Simulation summary

The Mn$_\text{Ni}$ defect in SrNiCuZn (#160) (1-in-8 replacement) was studied in r²SCAN+rVV10 (remark: doubtful: it includes the strain energy of another functional's geometry), where its substitution energy equals 0.6 eV. The Mo$_\text{W}$ defect in Co$_{2}$WSi$_{2}$ (#139) (1-in-5 replacement) was studied in r²SCAN+rVV10+SOC (remark: doubtful: it includes the strain energy of another functional's geometry), where its substitution energy equals -0.7 eV. The W$_\text{Sc}$ defect (13-fold site) in Sc$_{4}$HfRu (#123) (1-in-16 replacement) was studied in r²SCAN+SOC (remark: doubtful: it includes the strain energy of another functional's geometry), where its substitution energy equals 2.0 eV. Within PET-MAD-S 1.6 (machine-learned potential), the Al$_\text{Ge}$ defect in HgGeSb$_{2}$ (#122) (1-in-10 replacement) is found to have a substitution energy of -0.6 eV. The Bi$_\text{Sb}$ defect in LaAuSb (#194) (1-in-12 replacement) was studied in BLYP+D3(BJ) (remark: doubtful: it includes the strain energy of another functional's geometry), where its substitution energy equals 0.4 eV. Within r2SCAN, the Cd$_\text{In}$ defect in Sc$_{3}$Ru$_{2}$In$_{3}$ (#189) (1-in-9 replacement) is found to have a substitution energy of 0.4 eV. The As$_\text{N}$ defect (site 1 of 3) in In$_{2}$NP (#156) (1-in-9 replacement) was studied in LDA (remark: doubtful: it includes the strain energy of another functional's geometry), where its substitution energy equals -0.2 eV. Within HSE06, the Sc$_\text{Y}$ defect in YIrBi (#157) (1-in-9 replacement) (remark: doubtful: it includes the strain energy of another functional's geometry) is found to have a substitution energy of 0.2 eV.